Cd2KRbAs2 (space group P4mm, no. 99) | WC | formation energy: -0.48 eV per atom